formula  case  functional  remark  result
the reaction Rh(CH2CHCHCH2)* + O* → Rh(CH2CHCHCH)* + OH* on Rh(100)  -  harmonic transition-state theory on r²SCAN+rVV10//rev-vdW-DF2  the same calculation in rev-vdW-DF2 missed its lab check on barriers  log10 of the forward rate constant in site⁻¹ s⁻¹ at 200 °C and unit coverages -0.4; log10 of the forward rate constant in site⁻¹ s⁻¹ at 300 °C and unit coverages 1.9; log10 of the forward rate constant in site⁻¹ s⁻¹ at 400 °C and unit coverages 3.4; log10 of the reverse reaction rate per site in s⁻¹ at unit coverages and 300 °C 0.7
reaction MoCp(CO)(NO)* → MoCp(CO)* + NO* on Mo(321)  -  harmonic transition-state theory on rev-vdW-DF2  this method missed its lab check on barriers  log10(k_1/s⁻¹), forward step, T = 200 °C 8.0; log10(k_1/s⁻¹), forward step, T = 300 °C 8.9; log10(k_1/s⁻¹), forward step, T = 400 °C 9.5; log10 of the reverse reaction rate per site in s⁻¹ at unit coverages and 300 °C 5.8
elementary step HI_ad → H_ad + I_ad on the Ir(111) surface in the presence of 2.9 coadsorbed PF3 per nm²  cell cross-section 1.03 nm^2  harmonic transition-state theory on r²SCAN+rVV10//rev-vdW-DF2  the same calculation in rev-vdW-DF2 missed its lab check on clean surfaces' barriers; the saddle is mainly another motion than the bond's breaking  log10(k_1/s⁻¹), forward step, T = 200 °C 11.9; log10(k_1/s⁻¹), forward step, T = 300 °C 12.0; log10(k_1/s⁻¹), forward step, T = 400 °C 12.1; log10 of the reverse reaction rate per site in s⁻¹ at unit coverages and 300 °C -3.5
reaction Ru(cyclo[C(CHCH3)CHCHCHCH])(EtCp)* → Ru(EtCp)* + cyclo[C(CHCH3)CHCHCHCH]* on Ru(10-11)  -  harmonic transition-state theory on optB88-vdW//rev-vdW-DF2  the same calculation in rev-vdW-DF2 missed its lab check on barriers; an adsorbate's ring lies on the surface, and has nearly left its metal; close to its periodic image, so may depend on the cell's size; no saddle, and the path may rise further  log10(k_1/s⁻¹), forward step, T = 200 °C 1.0; log10(k_1/s⁻¹), forward step, T = 300 °C 3.3; log10(k_1/s⁻¹), forward step, T = 400 °C 4.8